Calculated properties

At the r2SCAN level, V11Mn8Al5 (C2/m, #12) shows a modulus of rigidity (G) of 81 GPa and a tensile modulus of 193 GPa.